Simulation summary

formula, space group, functional, mean atomic volume [Å³ per atom]
Ti2TaSn, P4/mmm, MS-B86bl, 18.0